Task: estimate the DFT-r2SCAN result for Ta2Nb3C4 (tantalum niobium carbide) (C2/m, monoclinic).
Answer: electrons per atom (filled shells, Ta 5d) 3.8, band centre from the Fermi level (filled shells, Ta 5d) -3.79 eV, electrons per atom (filled shells, Nb 4d) 4.0, electrons per atom (filled shells, C 2p) 3.2 and band centre from the Fermi level (filled shells, C 2p) -4.89 eV